First-principles data

reaction Ru(CH3C(CH2)CHC(CH2)CH2)(dmpd)* → Ru(dmpd)* + CH3C(CH2)CHC(CH2)CH2* on Ru(10-15), dmpd: 2,4-dimethylpentadienyl by harmonic transition-state theory on r2SCAN+rVV10//rev-vdW-DF2 (remark: the same calculation in rev-vdW-DF2 missed its lab check on barriers; only an estimate, as no saddle converged) -> log10 of the forward rate constant in s⁻¹ (200 °C) 5.8, log10 of the forward rate constant in s⁻¹ (300 °C) 7.2, log10 of the forward rate constant in s⁻¹ (400 °C) 8.1, log10 of the backward rate constant in s⁻¹ (300 °C, per site at unit coverages) -1.4